- otherwise H-covered Si(001)-2×1, with its top two layers of Ge, reaction Cl* + H* → HCl(g) (recombinative desorption) at the two atoms of one dimer (Ge-Cl and Ge-H), 2.36 nm² supercell: transition-state theory on HSE06-D3(BJ)//r²SCAN+rVV10 with a ωB97M-V cluster correction (remark: r2SCAN+rVV10 missed its lab check on barriers; the products lie above the transition state) log10(k/s⁻¹) at 400 °C -1.5, log10(k/s⁻¹) at 600 °C 1.9, log10(k/s⁻¹) at 800 °C 4.0, log10(k/s⁻¹) at 1000 °C 5.5
- bare Mo(110), reaction MoOCl4 → MoOCl4* (between the inhibitors) at a full inhibitor layer of butanal (bound by butanal → C4H7O* + ½ H2; 5.9 per nm²), less one molecule per cell,, 1.54 nm² cell: rev-vdW-DF2//r²SCAN+rVV10 (remark: not checked against measurements; the top may be a constrained point on the way into the layer) saddle-point energy relative to the isolated reactants -0.78 eV
- gas-phase dissociative electron attachment e⁻ + ZrCp2Me → ZrCp2 + CH3⁻: B2GP-PLYP-D3(BJ)//ωB97X-D3(BJ) (remark: not checked against measurements) reaction threshold energy from thermochemistry at 0 K 2.98 eV
- bare Ru(0001) surface, C atom (bonded to H, 2 C and Ru, and to Ru of the surface; one of 2 alike) of intact adsorbed RuCp2, adsorbate coverage of 0.99 per nm²: r²SCAN+rVV10 (remark: partly dissociated, with a bond stretched by over 18%; at best metastable, as a reacted form is lower) r(C-H) 1.19 angstrom, lower end of the C–C bond-length range 1.44 angstrom, largest bonded C–C distance 1.48 angstrom, r(C-Ru) 2.52 angstrom, length of the C-Ru bond to the substrate 2.13 angstrom, vertical distance above the highest heavy atom of the adsorbate-free surface 2.0 angstrom
- monoclinic zirconium tetrabromide (ZrBr$_4$) [#13]: optB88-vdW//rev-vdW-DF2 (remark: not checked against measurements; has imaginary modes) formation free energy at 200 °C including harmonic vibrational contributions, with solid Zr and Br$_2$ gas at 1 bar as reference states -1.432 eV per atom, formation free energy at 300 °C including harmonic vibrational contributions, with solid Zr and Br$_2$ gas at 1 bar as reference states -1.372 eV per atom, formation free energy at 400 °C including harmonic vibrational contributions, with solid Zr and Br$_2$ gas at 1 bar as reference states -1.313 eV per atom
- product complex of the gas-phase protolysis Rh(cod)Cp + N2H4 → Rh(NH2NH)(cod) + CpH, singlet; cod: 1,5-cyclooctadiene: PW6B95-D3(BJ)//ωB97X-D3(BJ) (remark: not checked against measurements) enthalpy minus the summed enthalpies of the isolated reactants, all at 298 K 93.7 kJ/mol
- vapor-phase elimination of atomic Cl from WH$_2$Cl$_3$ to give WH$_2$Cl$_2$: CCSD(T)//ωB97X-D3(BJ) (remark: not checked against measurements; a structure keeps a stray imaginary mode) ΔE$_{diss}$(0 K) 3.56 eV
- gas-phase reaction BiMe2(CF3) → BiMe2 + CF3: CCSD(T)//PBE0-D3(BJ) (remark: not checked against measurements) bond dissociation enthalpy at 298 K 225.0 kJ/mol
- rhombohedral ordered PbZr$_{0.5}$Ti$_{0.5}$O$_3$ [#160], antimony incorporated on the titanium sublattice (Sb$_{Ti}$): r²SCAN unpaired-electron count n$_{unp}$ at a net charge of +1 0.0, unpaired-electron count n$_{unp}$ at a net charge of 0 1
- elementary step CH$_3$C(CH$_2$)OH* + * → CH$_3$C(CH)OH* + H* on Rh(111): rev-vdW-DF2 TS C···H distance (bond cleavage) 1.59 angstrom, abs(ν$_{imag}$) at the TS, rigid slab 800 cm-1, net Bader charge of the adsorbate at the transition state -0.13 e, ΔZPE‡ (forward) -0.14 eV
- amorphous Al$_2$O$_3$ with 7.2 OH per 100 Å² of surface, reaction OH* + PhPO3H2 → C6H6O3P* + H2O (PhPO3H2 = phenylphosphonic acid), 1.11 nm² surface unit cell, gas-phase pressure of 10 Pa: transition-state theory on HSE06-D3(BJ)//r²SCAN+rVV10 (remark: r2SCAN+rVV10 missed its lab check on sticking probabilities; includes a surface proton's move; one patch of a glass that a learned potential made; the slab has a lower form; with estimated vibrations) k$_B$ T² d ln k/dT for the reaction from the adsorbed state at 250 °C 0.60 eV, log10 k$_{fwd}$ (k$_{fwd}$ in s⁻¹, adsorbed reactant) at 250 °C 8.5
- amorphous SiO$_2$ with 4.1 OH per 100 Å² of surface, reaction O-H* + Hf(MeCp)2Me2 → O-Hf(MeCp)Me2* + MeCpH (Hf(MeCp)2Me2 = dimethylbis(methylcyclopentadienyl)hafnium), 1.45 nm² surface unit cell, gas-phase pressure of 10 Pa: transition-state theory on ωB97M-V//r²SCAN+rVV10 (remark: r2SCAN+rVV10 missed its lab check on sticking probabilities; one patch of a glass that a learned potential made; the saddle may be that of another motion; the slab has a lower form; with estimated vibrations) log10 of the site-normalized net reaction rate in s⁻¹ at 150 °C, with competing channels neglected -5.4, log10 of the site-normalized net reaction rate in s⁻¹ at 250 °C, with competing channels neglected -4.8, log10 of the site-normalized net reaction rate in s⁻¹ at 350 °C, with competing channels neglected -4.4, log10 of the site-normalized net reaction rate in s⁻¹ at 450 °C, with competing channels neglected -4.1
- a-InGaZnO$_4$ functionalized with OH at 6.9 groups/nm², Cl atom (bonded to Si, and to Zn of the surface) of intact adsorbed Si2Cl6, adsorbate coverage of 0.86 per nm²: HSE06 ΔSCF on r²SCAN+rVV10 geometries (remark: its lab check passed, but had no case like this; one small patch, and a learned potential made the glass; the surface is metastable, as it has a lower form; at best metastable, as a reacted form is lower; a bond of the surface opens) BE(Cl 2p3/2) relative to E$_{vac}$ of the surface prior to adsorption (single-line experimental calibration) 203.74 eV
- Si–O bond-breaking reaction of SiH$_2$(SiH$_3$)-OH (a cluster representing silicon) with HF in water, with 3 extra explicit water molecules and 1 M etchant, via an associative route: PBE0-D3(BJ)/SMD//B3LYP-D4 (remark: this method missed its lab check) activation free energy at 25 °C (largest rise from the reactants or any earlier minimum) 54.2 kJ/mol, decadic logarithm of the Eyring–Polanyi rate per bond in s⁻¹ at 25 °C with etchant at 1 mol dm⁻³ 3.3
- gas-phase reaction Cd(NEtMe)2 → Cd(NEtMe) + NEtMe: CCSD(T)//PBE0-D3(BJ) (remark: not checked against measurements; the program warned about an electronic state) bond dissociation enthalpy at 298 K 293.7 kJ/mol
- amorphous HfO$_2$ with 6.7 OH per 100 Å² of surface, reaction O-H* + PH2(tBu) → O-PH(tBu)* + H2 (PH2(tBu) = (tert-butyl)phosphine), surface cell area 1.19 nm²: r²SCAN+rVV10 (remark: this method missed its lab check on barriers; one patch of a glass that a learned potential made; other bonds change too) reaction barrier from the adsorbed state 2.14 eV, saddle-point energy relative to the isolated reactants 1.13 eV
- gas-phase ion-pair formation e⁻ + VCl3(OEt) → VCl2(OEt)⁺ + Cl⁻ + e⁻: B2GP-PLYP-D3(BJ)//ωB97X-D3(BJ) (remark: not checked against measurements) reaction threshold energy from thermochemistry at 0 K 7.90 eV
- Mo + I dissociation channel of the isolated MoI molecule: B2GP-PLYP-D3(BJ)//ωB97X-D3(BJ) (remark: not checked against measurements; includes a large, rough spin-orbit shift) ΔE$_{diss}$(0 K) 2.74 eV
- dissociative ionization of gaseous TaH$_2$Cl into TaH$_2$ + Cl⁺ + 2 e⁻ by electron impact: r²SCAN-D4//ωB97X-D3(BJ) (remark: not checked against measurements; a ground state's spin is unsure) reaction threshold energy from thermochemistry at 0 K 18.30 eV
- gaseous pentacarbonyliron (Fe(CO)5), O atom (bonded to C; the lower in binding energy of 2 such; one of 3 alike), molecule in isolation: r²SCAN on r²SCAN+rVV10 geometries ground-state q$_{Bader}$(O) -1.14 e, final-state partial charge on O from Bader analysis, including the charge of the core hole -0.66 e
- Ge substituting for one Si atom at a depth of 5.3 Å in Si-terminated ZrSi$_2$(021), axes c < a < b: BEEF-vdW on rescaled rev-vdW-DF2 geometries (remark: the same calculation in rev-vdW-DF2 missed its lab check on pure metals) ΔE$_{sub}$ (Ge from Ge(s), Si to Si(s)) 0.14 eV
- (2×2)-O_fcc/Ir(111) at θ_O = 0.25, surface Ir atom (bonded to H, O and 9 Ir; 1.2 Å below the adsorbate-free surface's top heavy atom; one of 2 alike) beside reacted trisilylamine (split into H4NSi3 (on Ir and O) and 5 × H (on Ir)), adsorbate coverage of 0.98 per nm²: r²SCAN on r²SCAN+rVV10 geometries (remark: other products may be lower) ground-state q$_{Bader}$(Ir) 0.25 e, final-state partial charge on Ir from Bader analysis, including the charge of the core hole 0.08 e
- removal of one neutral bromine atom from MoClBr⁺ in vacuum to leave MoCl⁺: ωB97M-V//ωB97X-D3(BJ) (remark: not checked against measurements) ΔE$_{diss}$(0 K) 2.64 eV
- cleavage of chlorine from surface-bound SiCl$_3$, with SiCl$_2$ and Cl both staying adsorbed, on TaSi$_2$(10-12) terminated by silicon: optB88-vdW//rev-vdW-DF2 (remark: the same calculation in rev-vdW-DF2 missed its lab check) forward activation barrier from the adsorbed reactant 0.28 eV
- TiN(001)–amorphous ZrO$_2$–TiN(001) junction with O added at an areal density of 5.2 nm⁻², O atom (bonded to 1 Ti at 1.87 Å and 2 Zr at 2.14 to 2.25 Å; 2.0 Å into the amorphous ZrO2 from the electrode's outer plane) in a stack: LAK ΔSCF on r²SCAN geometries (remark: atoms' shifts narrowly missed their lab check; one small model of the interface; the shift's zero is unsure by a few tenths of an eV) O 1s core-level shift with respect to the mean binding energy in a-ZrO$_2$ 3–5.5 Å from the metal 0.13 eV
- ZrN [Fm-3m], free-standing 0.65 nm thick (110) film, 4 atomic layers, 300 K, current along [1-10]: PBEsol on rescaled r²SCAN geometries (remark: not checked against measurements; functionals differ widely on its moments) ballistic conductance normalised to width 6.36 G₀/nm, Sharvin conductance per unit cross section G$_{Sh}$/A 0.765 ×10¹⁵ S/m², ratio of ballistic conductance per cross-sectional area to that of the bulk 0.669, conductivity normalised by its bulk value at the same constant τ 0.410
- Al-terminated θ-CuAl2(100) with a flat, clean surface, cut leaving the top layer 1.09 Å over a (Al) layer, smallest surface repeat unit: PBEsol + Boltzmann transport (remark: the same calculation in r2SCAN missed its lab check on pure metals; the bare face reconstructs in a wider cell) 1 − p, with p the Fuchs specularity parameter (0 for specular reflection) 0.343, excess resistivity × film thickness per surface, thick-film limit, mean over current directions 4.85 μΩ cm nm, excess resistivity × film thickness per surface, thick-film limit, for current flow along [001] 3.47 μΩ cm nm, excess resistivity × film thickness per surface, thick-film limit, for current flow along [010] 6.22 μΩ cm nm, degree of diffuse electron scattering 1 - p without relaxation (0 when purely specular) 0.372, Δρ·d per surface, thick-film limit, p = 0 14.14 μΩ cm nm
- an isolated pair of neutral B and P atoms, lowest electronic state found, relative to the separate atoms: scalar-relativistic PBE0 (remark: not checked against measurements) pair interaction energy at an interatomic distance of 1.3 Å 1.349 eV, pair interaction energy at an interatomic distance of 1.4 Å -1.024 eV, pair interaction energy at an interatomic distance of 1.5 Å -2.434 eV
- aqueous cleavage of the Si-O bond of Si(CH3)3-OSi(OH)3 (a cluster model of a silylated oxide or low-k film) by water (helped by H3PO4), 3 additional explicit water molecules, 1 M etchant, direct pathway without adduct formation: ωB97M-V/SMD//B3LYP-D4 (remark: this method missed its lab check) complexation free energy at 25 °C (reactant complex minus separated reactants) 31.6 kJ/mol, ΔG‡ relative to separated reactants (Si-O forming, Si-O breaking, 2 H transfers, 25 °C) 94.2 kJ/mol, Gibbs free energy of the product complex relative to the separated reactants at 25 °C 22.9 kJ/mol
- magnesium oxide (MgO), arsenic at an interstitial site (As$_{i}$), in the most stable geometry along its diffusion pathway: r²SCAN (remark: not checked against measurements) lowest principal value of the defect elastic dipole, q = -1, Fermi energy at the valence-band maximum (expansion positive) 37.2 eV, intermediate principal component of the defect elastic dipole in charge state -1, Fermi energy at the valence-band maximum, positive for a defect that expands the host 44.4 eV, maximum eigenvalue of the elastic dipole tensor P$_{ij}$ for q = -1 and E$_F$ = E$_{VBM}$ (positive = expansive) 44.4 eV
- non-crystalline In–Ga–Zn oxide with [In]:[Ga]:[Zn] = 1:3:6, Ga atom (with a share of the trapped electrons; neighbours O at 1.86, 1.89 and 1.90 Å; nearest metal Ga at 2.51 Å; 1.67 Å from the defect) at an O vacancy (charge 0; the missing O was bonded to 1 In, 2 Ga and 1 Zn; nearest metals Ga at 1.7 Å, Ga at 1.7 Å, Zn at 1.8 Å, In at 2.7 Å and Ga at 3.2 Å): r²SCAN (remark: a learned potential made the glass) excess s-electron population in the atomic sphere over that of the same atom in the absence of the defect 0.07
- gaseous n-C3F7OCF=CF2, name: perfluoro(propyl vinyl ether): binary-encounter-Bethe (BEB) theory on Hartree-Fock orbitals with an ωB97M-V threshold (remark: not checked against measurements) total electron ionization cross section at 12 eV 0.138 Å², total electron ionization cross section at 15 eV 0.395 Å², total electron ionization cross section at 20 eV 1.16 Å², total electron ionization cross section at 30 eV 5.54 Å², total electron ionization cross section at 50 eV 11.7 Å², total electron ionization cross section at 70 eV 14.7 Å²